Calculated properties

r²SCAN gives an In atom (bonded to 5 O at 2.04 to 2.33 Å) in amorphous-phase InGaZnO₄ (defect-free, quenched sample 6) (remark: such values missed their lab check, which had only other elements; a learned potential made the glass) a quadrupole coupling C_Q of ¹¹⁵In of 294 MHz and a field-gradient asymmetry η of 0.84.